Task: estimate the r2SCAN result for Sc6CN2 [C2/m].
Answer: formation energy -1.15 eV atom⁻¹